Computed values

According to optB88-vdW//rev-vdW-DF2, the reaction Ru(CH2CHCH2)2(cod)* + H* → Ru(CH2CHCH2)(cod)* + CH3CHCH2* on Ru(0001) precovered with 10.1 H per nm² (1.59 nm² cell, cod: 1,5-cyclooctadiene) (remark: the same calculation in rev-vdW-DF2 missed its lab check on clean surfaces' barriers; the search may have missed a lower arrangement of the layer; only an estimate, as no saddle converged; the clean surface's cell may differ in width) has an E_TS(covered) − E_TS(clean), both relative to the gas phase of 0.28 eV.
According to r²SCAN+rVV10//rev-vdW-DF2, the reaction Mo(PF3)6* → Mo(PF3)5* + PF3* on Mo(110) precovered with 8.0 CO per nm² (1.75 nm² cell) (remark: the same calculation in rev-vdW-DF2 missed its lab check on clean surfaces' barriers; the clean surface's value is doubtful) has an E_TS(covered) − E_TS(clean), both relative to the gas phase of 0.66 eV.
According to rev-vdW-DF2, the reaction Ir(MeCp)(cod)* + O* → Ir(cyclo[C(CH2)CHCHCHCH])(cod)* + OH* on Ir(211) precovered with 7.7 O per nm² (1.82 nm² cell, cod: 1,5-cyclooctadiene) (remark: this method missed its lab check on clean surfaces' barriers; it binds differently on the clean surface; the clean surface's cell may differ in width) has an E_TS(covered) − E_TS(clean), both relative to the gas phase of 3.00 eV.
According to rev-vdW-DF2, the reaction Rh(hfac)(CO)2* → Rh(CF3C(O)CC(CF3)O)(CO)2* + H* on Rh(211) precovered with 4.5 Si per nm² (1.78 nm² cell, hfac: hexafluoroacetylacetonate) (remark: this method missed its lab check on clean surfaces' barriers; it binds differently on the clean surface) has an E_TS(covered) − E_TS(clean), both relative to the gas phase of 0.07 eV.